* YAgSe2 (P-421m), (001) surface, 12.8 Å film: SevenNet-0+D3(BJ) (machine-learned potential) E_surf 0.7 J m⁻²
* ScAu8Ga2 (C2/m), (001) surface, 19.4 Å film: DFT (PBEsol) DOS within ~0.2 eV of E_F 0.292 states/eV per atom